Formula  Space group  Functional  Atomic volume [Å³/atom]
HfMgB₄  P6/mmm  r2SCAN  10